diamond cubic Si (Fd-3m), interstitial Ru, charge 0, spin 1, about Td symmetry, nucleus: Si with 4 Si at 2.35 to 2.36 Å, 4.73 Å from the atom with the most spin, mean of 4 alike
functional: hybrid DFT (HSE06)
remark: the isotropic part lacks core polarization
²⁹Si A-tensor principal component of least magnitude: 0.81 MHz
intermediate-magnitude principal value of the ²⁹Si hyperfine tensor: 1.24 MHz
²⁹Si HF tensor principal value A<sub>ii</sub> (largest in magnitude): 1.24 MHz